According to B3LYP-D4/C-PCM with no outer waters, aqueous [Cu(C2H8N2)(H2O)3]²⁺ (square pyramidal, doublet, ligand bound by 2 amine N; ligand, in any protonation state: ethylenediamine) has an oxygen–hydrogen bond length for the most positive hydrogen of 0.972 Å, a zero-point vibrational energy of 495.6 kJ mol⁻¹ and a CN of Cu of 5.